We ran DFT (PBEsol) on ordered Mg0.5Zn0.5Se in I-42d, #122 and found that its CBM effective mass is 0.14 m_e.
We ran DFT (PBEsol) on Ti4CuZn in P4/mmm and found that its V/N is 15.3 A^3/atom.
When CdSbO2F in P2_1/m, #11 (+1% biaxial strain in the (100) plane, other dimensions held) is calculated with HLE17, the theoretical VBM–CBM gap is 3.16 eV.
We ran optPBE-vdW on Nb2VW in Fm-3m, #225 and found that its V/N is 16.6 A^3/atom.
When Sr2IrPtIn4 in Amm2, #38 is calculated with r2SCAN meta-GGA, the formation energy per atom is -0.67 eV per atom.
We ran optB86b-vdW+SOC on Zr2CrN in R-3m and found that its theoretical VBM–CBM gap is 0.00 eV.
We ran vdW-DF-cx on NbV2C2 in R-3m, #166 and found that its V/N is 11.1 A^3/atom.
We ran r2SCAN-L on HfRu4Zn2Ge in P4/mmm, #123 and found that its average DOS within approximately ±0.2 eV of the Fermi level is 0.947 states/eV per atom.
We ran AM05 on AuCu6Si in P-6m2, #187 and found that its V/N is 12.2 A^3/atom.
We ran DFT-LDA on ZrWSi in P-62m, #189 and found that its average DOS within approximately ±0.2 eV of the Fermi level is 0.973 states/eV per atom.
We ran rSCAN on Hf2NbZn in P4/mmm, #123 and found that its average DOS within approximately ±0.2 eV of the Fermi level is 1.084 states/eV per atom and its ⟨vF⟩ is 3.667 10⁵ m/s.
We ran PBEsol0 on KMgPCl6 in P312, #149 (+2.4% biaxial strain in the (10-10) plane) and found that its theoretical VBM–CBM gap is 4.80 eV.
We ran r2SCAN meta-GGA on LaYNi4In2 in P-6m2, #187 and found that its formation energy per atom is -0.38 eV per atom.
When Cr6O in P-31m, #162 is calculated with PBEsol+DMFT, the long-time d-shell moment in the paramagnet (maximum over sites) is 0.405 Bohr magnetons, the highest instantaneous on-site magnetic moment of the d electrons is 2.106 Bohr magnetons and the quasiparticle mass enhancement factor m*/mb is 1.501.
When Pd2InCu3 in P4/mmm, #123 is calculated with DFT (PBEsol), the Drude plasma energy ħω_p averaged over directions is 6.032 eV, the in-plane Drude plasma frequency is 6.331 eV, the ωp ∥ c is 5.385 eV, the directionally averaged resistivity–mean free path product is 10.82 10⁻¹⁶ Ω m², the ab-plane ρ × λ is 9.842 10⁻¹⁶ Ω m² and the c-axis resistivity–mean free path product is 13.52 10⁻¹⁶ Ω m².
We ran HSE12s on Hg4SnPb3S4 in P3m1, #156 and found that its theoretical VBM–CBM gap is 0.24 eV.
We ran HSE06 hybrid DFT on ScY2AlO6 in C2/m, #12 (on the lattice of ScIn2AlO6) and found that its average nearest-neighbour interatomic distance is 1.958 Å and its average distance from the Y site to its 5 nearest neighbors is 2.268 Å.
When CuZnScSe3 in Cm, #8 is calculated with HSE06 hybrid DFT, the formation energy per atom is -1.06 eV per atom.
We ran r2SCAN meta-GGA on V4W in R-3m, #166 (at 12 GPa) and found that its average DOS within approximately ±0.2 eV of the Fermi level is 1.323 states/eV per atom.
We ran MN15 on ordered Cd0.25Zn0.75Te0.5Se0.5 in Pmm2, #25 and found that its theoretical VBM–CBM gap is 2.63 eV.
We ran HISS on LuZrPSe in R3m, #160 and found that its average DOS within approximately ±0.2 eV of the Fermi level is 0.192 states/eV per atom and its ⟨vF⟩ is 4.289 10⁵ m/s.
When Ba2RuZnO6 in Fm-3m, #225 (+1% uniaxial strain along [111]) is calculated with r2SCAN meta-GGA (remark: not the ground state), the average DOS within approximately ±0.2 eV of the Fermi level is 0.504 states/eV per atom, the spin polarization around the Fermi energy is 100 %, the maximum site-projected spin moment is 1.192 Bohr magnetons, the strain energy per atom is 0.843 meV atom⁻¹ and the σ_uniaxial (tensile > 0) is 2.046 GPa.
When ZrV2CN2 in Imm2, #44 is calculated with r2SCAN meta-GGA, the average DOS within approximately ±0.2 eV of the Fermi level is 0.570 states/eV per atom, the Drude plasma energy ħω_p averaged over directions is 4.663 eV and the directionally averaged resistivity–mean free path product is 9.273 10⁻¹⁶ Ω m².
We ran MACE-MPA-0 (machine-learned potential) on CaMgTi4O8 in Amm2 and found that its transverse wave speed cT in a polycrystalline solid is 4.029 km s⁻¹ and its Debye temperature ΘD from the average sound velocity is 613.3 K.
We ran MACE-MPA-0 (machine-learned potential) on Y6Pb3O2 in I4/mmm, #139 and found that its formation energy per atom is -1.45 eV per atom.
We ran DFT (PBEsol) on Nb2TiAu2 in I4/mmm, #139 (on the lattice of Nb2VAu2) and found that its theoretical VBM–CBM gap is 0.00 eV.
When AuC2N3 in Cmcm is calculated with SOGGA (remark: doubtful), the mh* (harmonic average over directions) is 0.787 m_e.
When ordered In0.75Ga0.25Te0.25Se0.5S0.25 in Cm, #8 is calculated with rVV10, the incompressibility is 26 GPa.
When SrGeS2 in R-3m, #166 is calculated with DFT (PBEsol), the incompressibility is 62 GPa.
We ran DFT (PBEsol) on ordered CaZr0.5Ti0.5N2 in P4mm, #99 and found that its mh* (harmonic average over directions) is 0.484 m_e, its second-order elastic constant C11 is 150.4 GPa, its second-order elastic constant C12 is 153.5 GPa, its second-order elastic constant C13 is 89.67 GPa and its second-order elastic constant C33 is 202.4 GPa.
We ran DFT-LDA on RuPdP in F-43m, #216 and found that its incompressibility is 250 GPa.
When WCu2Ni in P4/mmm, #123 is calculated with SOGGA, the formation energy per atom is 0.45 eV per atom.